DFT results

When Sn4Se3SC4N4F4 [Pm, no. 6] is calculated with optPBE-vdW, the electron effective mass is 0.85 m₀.

When Hf2Pt2GaBi intermetallic [I-42d, no. 122] is calculated with DFT (PBEsol), the electron effective mass is 0.69 m₀.

When ScInS2 (scandium indium sulfide) [P6_3/mmc, no. 194] is calculated with DFT (PBEsol) (remark: doubtful: the gap is so narrow that the bands may be inverted), the electron effective mass is 0.38 m₀.

We ran HLE17 on a sheet of ZrSnS4 (zirconium tin sulfide) [Pmn2_1, no. 31] (1-layer) and found that its electron effective mass is 0.37 m₀.

We ran r2SCAN meta-GGA on Sr2Zn3O5 (strontium zinc oxide) [Immm, no. 71] and found that its electron effective mass is 0.32 m₀.

We ran DFT (PBEsol) on CsMgTlTe2 (cesium magnesium thallium telluride) [C2/m, no. 12] and found that its electron effective mass is 0.61 m₀.

We ran DFT-LDA on ZnCd3Se8 (zinc cadmium selenide) [R-3, no. 148] and found that its electron effective mass is 0.25 m₀.

When PbBi2S4 (lead bismuth sulfide) [R-3m, no. 166] is calculated with HISS+SOC, the electron effective mass is 0.24 m₀.

We ran r2SCAN+rVV10 on CrAlSe3 [P21/m] (remark: doubtful) and found that its electron effective mass is 1.51 m₀.

When Ga2Al3PAs4 [Imm2] is calculated with mBEEF, the electron effective mass is 0.16 m₀.

We ran EV93 on a sheet of BeTlSbCl6 [P3] (2 layers) and found that its electron effective mass is 3.09 m₀.

When BaSr3PBr5 [Imm2, no. 44] is calculated with r2SCAN meta-GGA, the electron effective mass is 0.51 m₀.

We ran r2SCAN meta-GGA on ScHI2 [R3m, no. 160] (remark: doubtful) and found that its electron effective mass is 1.06 m₀.

We ran PBEsol+D3 on Ca3SiO4Br2 [P-1, no. 2] and found that its electron effective mass is 0.37 m₀.

When a sheet of SnO (tin oxide) [Pca2_1, no. 29] (thickness of 2 layers) is calculated with HSE06 hybrid DFT, the electron effective mass is 0.52 m₀.

We ran r2SCAN meta-GGA on Ba2CaSnTe4 [P2/m] and found that its electron effective mass is 0.41 m₀.

When Tl4ZrTe4 (thallium zirconium telluride) [C2/m, no. 12] is calculated with DFT (PBEsol) (remark: doubtful: the gap is so narrow that the bands may be inverted), the electron effective mass is 0.34 m₀.

When Mg2AgGaS4 [I-42m] is calculated with r2SCAN meta-GGA, the electron effective mass is 0.24 m₀.

We ran r2SCAN+rVV10 on Mg3Se2Te [Cc, no. 9] and found that its electron effective mass is 0.20 m₀.

When Ag2WSe4 (silver tungsten selenide) [I-42m, no. 121] is calculated with HISS, the electron effective mass is 0.58 m₀.

When Al5P2As3 [C2, no. 5] is calculated with r2SCAN meta-GGA (remark: doubtful), the electron effective mass is 0.32 m₀.

When Ca2SnTe3 [Immm] is calculated with r2SCAN-L, the electron effective mass is 0.15 m₀.

We ran DFT (PBEsol) on Ga2GeSe [I-42d, no. 122] and found that its electron effective mass is 0.02 m₀.

We ran r2SCAN+rVV10 on a sheet of ScInTe3 (scandium indium telluride) [Cmc2_1, no. 36] (thickness of 2 layers) and found that its electron effective mass is 0.32 m₀.

When FrK2As [Fm-3m] is calculated with r2SCAN+D4, the electron effective mass is 0.14 m₀.

When SrPbCa2Zn2S6 [Amm2, no. 38] is calculated with WC, the electron effective mass is 0.43 m₀.

We ran HSE06 hybrid DFT on Ca3Y3As2PS3 [Cm, no. 8] (remark: doubtful) and found that its electron effective mass is 0.30 m₀.

When Li3TaO4 [I-43m] is calculated with SCAN, the electron effective mass is 1.35 m₀.

We ran r2SCAN meta-GGA on Y2Ag2Te3Se [P-3m1, no. 164] and found that its electron effective mass is 0.45 m₀.

We ran r2SCAN meta-GGA on In2Ga6AsPSb6 [Imm2, no. 44] (remark: doubtful: the gap is so narrow that the bands may be inverted) and found that its electron effective mass is 0.02 m₀.

We ran r2SCAN meta-GGA on CuAgSiSSe2 [P2_1, no. 4] and found that its electron effective mass is 0.17 m₀.

When Ba2PoMnO6 [Fm-3m, no. 225] is calculated with r2SCAN+rVV10 (remark: not the ground state; doubtful), the electron effective mass is 0.31 m₀.